We ran DFT (PBEsol) on a neutral Se-on-Te antisite (site 2 of 4) in Zn3SeTe2 (P3m1) (36-atom cell) and found that its average nearest-neighbor outward relaxation at the defect site is -0.132 Å and its largest displacement magnitude among host-lattice atoms is 0.135 Å.
We ran DFT (PBEsol) on orthorhombic Hf2Ti2NbC3N2 (#44) and found that its volume per atom is 11 Å³ per atom.